Computed values

Calculations on Zr3P (space group #63) with r2SCAN yield a bulk elastic modulus of 124 GPa.